DFT results

Q: What does DFT (PBEsol) give for Cs3TeH (Pm-3m) (remark: without LO-TO splitting)?
A: The highest phonon wavenumber at q = 0 (without LO–TO splitting) is 603 cm^-1.

Task: estimate the r2SCAN meta-GGA result for orthorhombic ordered EuFe2As0.5P1.5 (Amm2, #38) (at the lattice parameters of Eu2Pd4AsP3).
Answer: magnetization M 2.2 μB/atom

Q: What does PET-OMat-S (machine-learned potential) give for tetragonal dizirconium silicide (Zr2Si) (I4/mcm, #140) (-0.8% biaxial strain parallel to (001)) (remark: without LO-TO splitting)?
A: The highest phonon wavenumber at q = 0 (without LO–TO splitting) is 337 cm^-1.

Task: estimate the HSE06 hybrid DFT result for cubic Mn4ZrTa (F-43m, #216) (at the lattice parameters of HfZrMn4).
Answer: density of electronic states g(E) within roughly 0.2 eV on either side of the Fermi level 0.335 states/eV per atom, spin polarization ratio near the Fermi energy 42.93 % and maximum atom-resolved spin moment 3.865 μB

Task: estimate the rev-vdW-DF2 result for orthorhombic titanium diselenide (TiSe2) (Pbcn, #60) (-2.4% biaxial strain parallel to (001)) (remark: doubtful).
Answer: density of electronic states g(E) within roughly 0.4 eV on either side of the Fermi level 0.416 states/eV per atom

Task: estimate the HSE06 hybrid DFT result for orthorhombic Co2LaSbAs (Fmm2, #42) (remark: doubtful).
Answer: ΔE_mix vs. I4/mmm LaCo2As2 and I4/mmm LaCo2Sb2 7.482 meV atom⁻¹

Task: estimate the HISS result for orthorhombic CoGdGe3 (Fmm2, #42).
Answer: magnetization M 1.4 μB/atom

Q: What does r²SCAN+D3(BJ) give for hexagonal ordered Mo0.5W0.5Se2 (P-6m2, #187)?
A: The wavenumber of the lowest-lying optical phonon at the Brillouin zone centre (negative if imaginary) is 24.21 cm^-1.

Q: What does r2SCAN meta-GGA give for trigonal CdMg2O3 (P-3m1, #164) (at p = 4 GPa) (remark: doubtful)?
A: The lattice thermal conductivity κ_L along c at 300 K is 10.43 W/m·K.

Q: What does DFT-LDA give for monoclinic Fe2LaSi (C2/m, #12)?
A: The theoretical E_g is 0.0 eV.

Task: estimate the DFT (PBEsol) result for trigonal MgCa2Te3 (P-3m1, #164) (remark: without LO-TO splitting).
Answer: highest phonon wavenumber at q = 0 (without LO–TO splitting) 244 cm^-1

Task: estimate the DFT (PBEsol) result for cubic PbRhHfLi (F-43m, #216).
Answer: theoretical minimum direct band gap 1.591 eV

Task: estimate the HSE06 hybrid DFT result for CaZr2SO8 (Cmmm).
Answer: D_calc 4.676 g/cm³, ⟨d_NN⟩ 1.827 Å, unit-cell edge length a 6.348 Å, b-axis lattice constant 6.670 Å, lattice parameter c 6.418 Å and average of the 6 shortest interatomic distances from the S site 1.675 Å

Task: estimate the r2SCAN meta-GGA result for monoclinic SnAlCaGe2 (Cm, #8).
Answer: volume 24 Å³ per atom

Q: What does DFT (PBEsol) give for In2SiGeO6 (P31m)?
A: The static dielectric constant is 9.

Task: estimate the HSE06+BSE result for orthorhombic magnesium orthostannate (Mg2SnO4) (Cmc2_1, #36).
Answer: real part of the complex refractive index at 589 nm with excitonic effects 2.004

Q: What does r2SCAN meta-GGA give for monoclinic MnHgSSe (Cm, #8) (remark: not the ground state)?
A: The ΔE_f is -0.6 eV atom⁻¹.

Task: estimate the DFT (PBEsol) result for orthorhombic Cd2MgSe3 (Cmc2_1, #36).
Answer: κ_l,avg (300 K) 3.954 W/m·K and Tr(κ_L)/3 at 300 K with zero isotopic mass variance 4.015 W/m·K

Task: estimate the DFT (PBEsol) result for monoclinic ordered In0.75Ga0.25P0.75Sb0.25 (Cm, #8).
Answer: incompressibility 61 GPa

Q: What does DFT (PBEsol) give for rhombohedral Sn4Cu2In (R-3m, #166) ((11-20) plane strained biaxially by +2%, remaining dimensions unchanged)?
A: The wavenumber of the lowest-lying optical phonon at the Brillouin zone centre (negative if imaginary) is 49.62 cm^-1.

Task: estimate the r2SCAN meta-GGA result for monoclinic ordered Cd0.5Mg0.25Zn0.25S0.5Se0.5 (Pm, #6).
Answer: volume 25 Å³ per atom

Task: estimate the DFT-LDA result for orthorhombic Sn3PbTe4 (Cmmm, #65).
Answer: VRH shear modulus G 31.52 GPa, isotropic Young's modulus in the Voigt–Reuss–Hill (VRH) scheme 77.75 GPa, ν_VRH 0.234, isotropic aggregate V_P 3.548 km/s, transverse elastic wave velocity in the polycrystal 2.092 km/s and Debye temperature derived from elastic moduli 219.8 K

Task: estimate the optB88-vdW result for monoclinic AlPdTe4 (C2/m, #12).
Answer: density of electronic states g(E) within roughly 0.2 eV on either side of the Fermi level 0.503 states/eV per atom

Task: estimate the MACE-MPA-0 (machine-learned potential) result for Sr3CaGe4 (Cm).
Answer: VRH shear modulus G 27.47 GPa, isotropic Young's modulus in the Voigt–Reuss–Hill (VRH) scheme 67.06 GPa, highest Γ-point phonon frequency of the simulation cell 186.0 cm^-1, ΔE_mix vs. Cmcm SrGe and Cmcm CaGe 9.118 meV atom⁻¹, ν_VRH 0.221 and isotropic aggregate V_P 4.187 km/s